First-principles data

alpha-GaN, substitutional Li impurity at the Ga site (Li_Ga), charge +1, spin 3/2, about Cs symmetry, nucleus: N with 3 Ga at 1.95 Å and 1 Li at 2.20 Å, with the most spin, mean of 3 alike by PBEsol on HSE06 geometries (remark: a lower, rearranged state exists; the ground state is unsure) -> isotropic hyperfine parameter A_iso of ¹⁴N 4.11 MHz, dipolar hyperfine coupling T of ¹⁴N (A∥ = A_iso + 2T) 5.80 MHz, ¹⁴N NQCC 0.85 MHz, spin-up minus spin-down electron count in the atom's Voronoi cell 0.437 electrons
CH2CCHC(CH2)O on the (110) surface of molybdenum by r²SCAN+rVV10//rev-vdW-DF2 (remark: the same calculation in rev-vdW-DF2 missed its lab check) -> ΔE_form with CH4, H2O and H2 gases as the energy reference 3.40 eV
Si solute atom in the [001]-tilt Σ5 (310) symmetric grain boundary of bcc W, Γ = 1/0.79 atoms/nm² by DFT (PBEsol) (remark: only its sign in r2SCAN was checked against measurements) -> solute-induced change in the work of separation per solute atom in the Rice-Wang model, lowest-energy site on either fracture surface (negative = embrittling) -1.55 eV
nonpolar orthorhombic Pbcn polymorph of HfO2 at cation fractions of 3.12% In and 3.12% Nb, relaxed lattice parameters and positions (zero stress), one Hf30InNbO64 SQS, no configurational averaging by r²SCAN+rVV10 -> Q_Bader(In), mean 2.04 e, Q_Bader(Hf), mean 2.74 e, Q_Bader(Nb), mean 2.91 e, Q_Bader(O), mean -1.36 e
RhCl(CO) on the (111) surface of rhodium by r²SCAN+rVV10//rev-vdW-DF2 (remark: the same calculation in rev-vdW-DF2 missed its lab check; the slab's lower magnetic state isn't used) -> ΔE_form, energy zero set by solid Rh and CH4, H2O, HCl and H2 gases 0.37 eV
Cu (Fm-3m), O migration by the interstitial mechanism, path: the lowest for long-range travel by DFT (PBEsol) (remark: this method missed its lab check) -> ΔVm (> 0 if the migration barrier rises under compression) 1.7 Å3, rate of change of the diffusion barrier with equibiaxial tensile strain in the (111) plane, lowest value over orientations -128 meV/%, strain derivative of the migration barrier for biaxial strain in the (111) plane (tensile positive), maximum over orientations 13 meV/%, change in migration barrier per unit tensile strain, uniaxial stress along [100] -3 meV/%
clean Ru(0001) surface, reaction [C2H3O2]* + HfCpCl3 → Cl* + [C2H3O2]Hf(C5H5)Cl2* (HfCpCl3 = trichloro(cyclopentadienyl)hafnium) at a full inhibitor layer of acetic acid (bound by AcOH → C2H3O2* + ½ H2; 7.6 per nm²), 10 Pa gas pressure, 1.57 nm² cell by transition-state theory on rev-vdW-DF2//r²SCAN+rVV10 (remark: not checked against measurements; a higher saddle may lie on the way; a product has no bond to the surface, and might desorb; with estimated vibrations) -> log10 of the net turnover frequency in s⁻¹ at 150 °C, neglecting competing reactions -28.8, log10 of the net turnover frequency in s⁻¹ at 250 °C, neglecting competing reactions -23.7, log10 of the net turnover frequency in s⁻¹ at 350 °C, neglecting competing reactions -20.2
AlRe2 (No. 139), Re vacancy (V_Re) by r²SCAN + defect scattering theory (remark: not checked against measurements) -> Tr(Δρ0)/(3c) (c → 0) 28.4 μΩ cm per at.%, a-axis residual resistivity per atomic percent in the dilute limit 24.3 μΩ cm per at.%, out-of-plane (c-axis) residual resistivity per at.%, dilute limit 36.7 μΩ cm per at.%
gas-phase reaction SiMe3(NHSiMe3) → SiMe2(NHSiMe3) + Me by a collision-limit estimate on ωB97M(2)//PBE0-D3(BJ) (remark: not checked against measurements) -> log10(k∞,max/s⁻¹) at 200 °C -24.3, log10(k∞,max/s⁻¹) at 300 °C -16.8, log10(k∞,max/s⁻¹) at 400 °C -11.5
m-O2Zr, Ta interstitial defect (Ta_i) by hybrid DFT (HSE06) -> d_min(Ta–O), q = +5 1.89 Å, d_min(Ta–O), q = +4 1.95 Å, d_min(Ta–O), q = +3 1.94 Å, d_min(Ta–O), q = +2 2.07 Å, d_min(Ta–O), q = +1 2.10 Å
the gas-phase dissociative ionization e⁻ + SeH(SiH3) → Se(SiH3)⁺ + H + 2 e⁻ by CCSD(T)//ωB97X-D3(BJ) (remark: not checked against measurements) -> thermochemical threshold Eth(0 K) 12.36 eV
amorphous Ta2O5 with 4.7 OH per nm², reaction [C2H5O]* + MoCl5 → Cl* + [C2H5O]MoCl4 at a full inhibitor layer of ethanol (bound by EtOH + OH* → C2H5O* + H2O; 4.7 per nm²), 1.27 nm² cell, gas at 10 Pa by transition-state theory on r²SCAN+rVV10 (remark: not checked against measurements; in the adsorbed product the ligand only bridges to the surface; one patch of a glass that a learned potential made; the slab has a lower form; with estimated vibrations) -> kB T² d ln k_des/dT for the gaseous product at 400 °C 0.97 eV, log10 of the pre-exponential factor for product desorption in s⁻¹ at 400 °C 18.4, decadic logarithm of the rate constant for release of the gaseous product from the surface in s⁻¹ at 400 °C 11.2
baddeleyite-type HfO2, Mo interstitial defect (Mo_i), charge +3, spin 1/2, about C1 symmetry, nucleus: O with 1 Mo at 2.09 Å, 3 Hf at 2.10 to 2.28 Å and 1 O at 2.40 Å, 2.09 Å from the atom with the most spin by PBEsol on HSE06 geometries -> isotropic hyperfine interaction with the oxygen-17 nucleus -4.18 MHz, anisotropic ¹⁷O hyperfine coupling constant b (A∥ = a + 2b) -5.23 MHz, oxygen-17 quadrupole coupling constant (QCC) -3.40 MHz, spin-up minus spin-down electron count in the atom's Voronoi cell 0.035 electrons
[Co(C2O4)2(H2O)2]²⁻ dianion in the aqueous phase, octahedral, quartet, ligand bound by 4 carboxyl O; ligand, in any protonation state: oxalate by B3LYP-D4/C-PCM with no outer waters -> highest harmonic vibrational frequency 3831 cm^-1
electron-attachment-induced fragmentation of vapor-phase SiH(SiH3)2 into Si(SiH3)2⁻ and neutral H by ωB97M-V//ωB97X-D3(BJ) (remark: not checked against measurements) -> thermochemical threshold Eth(0 K) 1.00 eV
the aqueous conversion of [Sb(OH)2(H2O)2]⁺ (seesaw, singlet) to [Sb(OH)2(H2O)]⁺ (trigonal pyramidal, singlet), balanced by liquid water by r²SCAN-D4/SMD//B3LYP-D4 with no outer waters (remark: not checked against measurements) -> ΔG°(25 °C) 16.0 kJ mol⁻¹
an O vacancy with added NH near the interface of amorphous HfO2 on amorphous InGaZn4O7, 0.6 Å into the amorphous InGaZn4O7 from interface 1 by TASK (remark: one site in one model; shallow levels aren't counted; the passivant doesn't stay bonded at the defect; includes a wider rearrangement of the stack) -> stable charge state q at EF = EV (amorphous InGaZn4O7) 4 e, most stable charge state when EF lies at the CBM of a-InGaZn4O7 0.00 e
InGaZnO4 with an amorphous structure, O vacancy holding one H (charge 0; as H on metal; the missing O was bonded to 3 In and 1 Zn; nearest metals In at 2.1 Å, Zn at 2.3 Å, In at 2.5 Å, In at 2.8 Å and Ga at 3.0 Å) by HSE06 on r²SCAN geometries (remark: not checked against measurements; a learned potential made the glass; this form is never the stable one in HSE06) -> standard deviation σ of the entire In, Ga and H hyperfine pattern in ESR 698.5 mT, residual In, Ga and H hyperfine-induced ESR width without the dominant nucleus (SD of the full spectrum about its centre) 14.1 mT, spin participation number divided by the number of atoms in the cell (N ≈ 170) 0.025
amorphous SiOCN (hydrogen content 11 at.%, cell composition Si40O40N18C10H14), one CH4 molecule by transition-state theory on PBE0-D3(BJ) on r²SCAN+rVV10 geometries (remark: not checked against measurements; the glass is a bond-switching model; may hold only below about 10^5 Pa; uncertain by an order of magnitude or more; a real film may be far more permeable) -> lg P at 25 °C (permeability P in mol/(m·s·Pa), dilute permeant, median over 5 cells) -36.2
bixbyite In2O3 (Ia-3), Zn on In's site next to a vacancy of In, charge -1, spin 1/2, on the In site with 6 O at a mean 2.18 Å and the In site with 6 O at a mean 2.19 Å, about C1 symmetry, nucleus: Zn with 5 O at 2.04 to 2.17 Å, part of the defect, 2.73 Å from the atom with the most spin by hybrid DFT (HSE06) (remark: the isotropic part lacks core polarization) -> ⁶⁷Zn A-tensor principal value closest to zero -1.56 MHz, intermediate-magnitude principal value of the ⁶⁷Zn hyperfine tensor -2.39 MHz, ⁶⁷Zn principal hyperfine coupling constant (largest in magnitude) -2.51 MHz
Pt (No. 225), freestanding NW (wire axis ∥ [111], D = 1.25 nm), 55 atoms per unit cell, T = 300 K, transport along the wire axis by r²SCAN on rescaled PBEsol geometries (remark: not checked against measurements) -> ballistic conductance 8.72 G₀, Sharvin conductance per unit area 0.547 ×10¹⁵ S/m², ballistic conductance per unit area relative to bulk 0.273, ratio of electrical conductivity to that of the bulk for a common constant relaxation time 0.104
gas-phase dissociation NEtMe⁻ → CH3CH2NCH2 + H⁻, parent molecule: ethylmethylaminyl radical by ωB97M-V//ωB97X-D3(BJ) (remark: not checked against measurements) -> D(0 K) 1.28 eV
amorphous In-Ga-Zn oxide (In:Ga:Zn = 2:1:2), O atom (bonded to 3 In and 1 Zn; 3.95 Å from the defect) at an O vacancy holding two H (charge +2; as one H on metal and a hydroxyl; the missing O was bonded to 2 In and 2 Zn; nearest metals In at 2.2 Å, In at 2.6 Å, Zn at 2.7 Å, Zn at 3.0 Å and In at 3.8 Å) by DFT (r2SCAN) (remark: not checked against measurements; a learned potential made the glass; the structure isn't a minimum in HSE06; without the cell's charged background, about 0.2 eV higher per unit of positive charge; with the core hole its sign may differ) -> initial-state O 1s binding energy relative to the average for oxygen in the defect-free film 0.04 eV, O 1s binding energy shift in the initial-state approximation, relative to the same atom without the defect 0.00 eV
free-standing Hf0.5Zr0.5O2 slab (parent phase: polar orthorhombic Pca21, orientation: (001), cation layers: 2), polarization along c, alternating Hf and Zr planes, 1 F⁻ adsorbed on the positive surface and as many O replaced by F on the negative surface per 26 Å² cell by PBEsol on r²SCAN+rVV10 geometries (remark: not checked against measurements; it may have no barrier to the lower form; only metastable) -> surface formation energy (mean of both faces, relative to the crystal and free HF and H2O at 0 K) 0.90 J m-2, E_form referenced to monoclinic P21/c bulk and free molecular HF and H2O at 0 K 794.4 meV per cation, ΔE_vac (P+ surface minus P− surface) 0.04 eV